At the RPBE level, the F-doped Σ27(115)[1-10] STGB in fcc Cu (one solute atom per 1.00 nm²) (remark: only its sign in r2SCAN was checked against measurements) shows a free-surface minus interface segregation energy per solute atom (Rice-Wang, negative = embrittling), with the solute at its as-cleaved surface site of -1.73 eV.
According to r²SCAN, Pt at the Σ13 (431)[-111] STGB in bcc Mo (one solute atom per 1.01 nm²) (remark: only its sign was checked against measurements) has an effect of solute on work of separation, per solute atom, Rice-Wang (positive = cohesion-enhancing, negative = embrittling), ground-state solute site on either fracture surface of -0.55 eV and a solute-induced change in work of separation, with the solute at its most stable site on either fracture surface of -0.09 J m-2.
At the RPBE level, Sn at the [0001] Σ13 (31-40) symmetric tilt grain boundary in hcp Ru (one solute atom per 0.83 nm²) (remark: only its sign in r2SCAN was checked against measurements; the host has moments that may be an artifact) shows an effect of solute on work of separation, per solute atom, Rice-Wang (positive = cohesion-enhancing, negative = embrittling), ground-state solute site on either fracture surface of -1.69 eV.